Simulation summary

Compound; Symmetry; Case; Functional; ΔE_RPA for H2 evolution [eV per molecule]
Sr3CaRu2H12; P-4m2; reaction: release_H2; the RPA on a reaction (on r2SCAN's orbitals); 1.85
LaYH4; R-3m; -; the RPA on a reaction (on r2SCAN's orbitals); 1.84